Calculated properties

At the PBE0-D3(BJ)//ωB97X-D3(BJ) level, gaseous FeBr(CO)2 (name: bromodicarbonyliron) (remark: a ground state's spin is unsure) shows a relative electronic energy of the doublet state (quartet = 0) of 0.38 eV.

According to HSE06 on r²SCAN geometries, an O atom (bonded to 1 In, 1 Ga and 1 Zn; 3.74 Å from the defect) at an O vacancy (charge +2; the missing O was bonded to 1 In, 1 Ga and 1 Zn; nearest metals Zn at 1.7 Å, In at 2.3 Å, Ga at 2.3 Å, Ga at 3.3 Å and Zn at 3.5 Å) in low-density non-crystalline InGaZnO$_4$ (mass density 4.75 g/cm³) (remark: such values missed their lab check; a learned potential made the glass) has a C_Q (e²qQ/h) of ¹⁷O of 4.80 MHz.

At the r2SCAN meta-GGA level, an isolated 0.52 nm thick (100) slab of AsTa (space group I4$_1$md) (3 ML thick) shows a Fermi-level DOS per atom of 0.494 states/(eV atom).

At the r²SCAN-D4/SMD//B3LYP-D4 level, the aqueous oxidation of the Si-Ge bond of SiH2(OH)-Ge(SiH3)3 (a cluster model of SiGe) by HO2⁻ (3 further explicit waters, etchant at 1 mol/L, multistep oxidation) (remark: this method missed its lab check; the change with temperature is unreliable; ωB97M-V's barriers for Ge and SiGe are far above those from measured etch rates) shows a lg(k/s⁻¹) per bond from Eyring theory at 80 °C and c(etchant) = 1 mol/L of 7.3.

According to HSE06 hybrid DFT, H_i in a stack of amorphous HfO$_2$ between W(110) electrodes at 6.2 excess O per square nanometre (distance to the outermost electrode plane 1.2 Å, interface 1, sheet density 8.8×10¹³ cm⁻²) (remark: one site in one model; only its sign was checked against measurements) has a change in n-type Schottky barrier height, ΔSBH_n (positive with rising EWF) of 0.01 eV.

At the LAK on r²SCAN geometries level, an In atom (bonded to 5 O; 2.31 Å from the defect) at an O vacancy (charge 0; the missing O was bonded to 4 In; nearest metals In at 1.8 Å, In at 2.2 Å, In at 2.3 Å, In at 2.4 Å and Ga at 3.6 Å) in amorphous indium-gallium oxide (3:1 In:Ga) (remark: such values missed their lab check, which had only other elements; a learned potential made the glass) shows a nuclear quadrupole interaction constant C_Q(¹¹⁵In) of 233 MHz.

At the optB88-vdW//rev-vdW-DF2 level, the MoO(CH$_2$CHCHCH$_2$)* fragmentation step giving MoO* + CH$_2$CHCHCH$_2$* on an Mo(110) slab (remark: this method puts whole depositions too far uphill; close to its periodic image, so may depend on the cell's size) shows a reaction energy relative to isolated adsorbed species, without coadsorbate interactions of 0.48 eV.

At the r2SCAN meta-GGA level, an O atom (bonded to 1 In, 2 Ga and 1 Zn; 3.22 Å from the defect) at an O vacancy (charge 0; the missing O was bonded to 3 In and 1 Ga; nearest metals Ga at 1.7 Å, In at 2.2 Å, In at 2.5 Å, In at 2.6 Å and Zn at 3.1 Å) in a-In–Ga–Zn–O with cation ratio In:Ga:Zn = 1:3:2 (remark: not checked against measurements; a learned potential made the glass; with the core hole its sign may differ) shows an O 1s binding energy shift without final-state effects, relative to the O average in the defect-free film of 0.37 eV and an O 1s BE shift (initial state only, same atom, defective minus pristine) of 0.30 eV.

According to RPBE ΔSCF on r²SCAN+rVV10 geometries, a C atom (in C10H9Ru; bonded to 2 C and Ru, and to Ir of the surface) of the adsorbed product of the step RuCp2 → C10H9Ru* + H* (RuCp2 dissociates at a C-H bond of a ring) on Ir(111), with a quarter layer of O in fcc hollows (2×2) (coverage 0.98 per nm²) (remark: its lab check passed, but had no case like this; the product may have lower forms) has a C 1s BE (vs. E$_F$, one-point calibration to experiment) of 283.69 eV.

According to transition-state theory on rev-vdW-DF2//r²SCAN+rVV10, the reaction [C2H5S]* + Mo(CO)6 → [C2H5S]Mo(CO)5* + CO at a full inhibitor layer of ethanethiol (bound by EtSH + OH* → C2H5S* + H2O; 4.5 per nm²) on non-crystalline Al$_2$O$_3$ with 7.2 surface OH groups per square nanometer (A = 1.11 nm², P = 10 Pa) (remark: not checked against measurements; one patch of a glass that a learned potential made; the slab has a lower form; with estimated vibrations) has an Arrhenius activation energy at 250 °C, relative to the adsorbed state of 1.21 eV, a log k (base 10, k in s⁻¹) for the surface reaction from the adsorbed state at 250 °C of 1.2, a base-10 logarithm of the reverse rate coefficient in s⁻¹ at 250 °C of 8.5 and a log10 of the reactive uptake coefficient at 250 °C of -12.8.

At the BEEF-vdW on rescaled rev-vdW-DF2 geometries level, C in place of one Ni atom in the top plane of the ferromagnetic Ni(111) surface (optimized geometry has C off its nominal site) (remark: the same calculation in rev-vdW-DF2 missed its lab check on pure metals) shows a substitutional incorporation energy of C from CH$_4$ gas, with 2 H$_2$ released and the displaced Ni placed in ferromagnetic solid Ni of 2.59 eV and an energy of the impurity at this site relative to the same kind of site 4.0 Å deep (negative means more stable here) of -0.72 eV.

At the DFT (PBEsol) level, the band of the bend of NH bonded to three Al (the highest in wavenumber of 3 such; one mode per cell) at the reacting site after the step N-H* + HfCl4 → N-HfCl3* + HCl on AlN(10-10) slab with a single H adsorbed on every top-layer N and a single NH$_2$ on every top-layer Al (0.9 nm² supercell) (remark: the product may have lower forms) shows a vibrational frequency in the harmonic approximation of 1085 cm-1.

According to LAK, substitutional O_N in the TiN(001)-electrode/a-ZrO$_2$/TiN(001)-electrode stack (outermost electrode layer at interface 1, site coordinated by 5 Ti, 8.6×10¹³ cm⁻²) (remark: one site in one model; not checked against measurements) has a defect formation energy for electrons exchanged with the electrode Fermi level, with respect to O$_2$ and N$_2$ molecules of -2.25 eV.

According to r²SCAN+rVV10//rev-vdW-DF2, the reaction Ru(cymene)(tmm)(g) → Ru(s) + 9 C(s) + 5 CH4(g) (cymene: p-cymene, tmm: trimethylenemethane) (remark: this method missed its lab check, putting depositions too far uphill) has a reaction energy (electronic) of -5.64 eV, a Δ$_r$G at 200 °C, p$_i$ = 1 bar for every gas of -8.26 eV, a Δ$_r$G at 300 °C, p$_i$ = 1 bar for every gas of -8.75 eV and a Δ$_r$G at 400 °C, p$_i$ = 1 bar for every gas of -9.21 eV.

At the r²SCAN with half a core hole level, an O atom (neighbours Zn at 1.99 Å (which has 4 O), In at 2.14 Å (5 O), In at 2.30 Å (5 O), In at 2.39 Å (4 O); 2.97 Å from the defect) at an O vacancy (charge 0; the missing O was bonded to 3 In and 1 Zn; nearest metals Zn at 1.5 Å, In at 2.0 Å, In at 2.4 Å, In at 2.7 Å and In at 3.4 Å) in amorphous In-Ga-Zn oxide (In:Ga:Zn = 3:1:2) (1 eV broadening, energy scale calibrated to ZnO's measured peak) (remark: not checked against measurements; a learned potential made the glass; includes a lasting rearrangement of the glass) shows an O K-edge absorption cross section at the 1st of 2 peaks of 0.82 Mb and an oxygen K-edge photoabsorption cross section at peak 2 of 2 of 1.04 Mb.

At the rev-vdW-DF2//r²SCAN+rVV10 level, the β-Si$_3$N$_4$(0001) surface bearing 6.0 NH$_2$ and 6.0 NH per nm², with adsorbed WCl$_6$ (molecular adsorption, coverage 0.67 nm⁻²) (remark: not checked against measurements; its spin isn't that in which it was relaxed; the gap nearly closes, so it's sensitive to the cell and method) shows a binding energy to the surface (negative if bound) of -0.72 eV.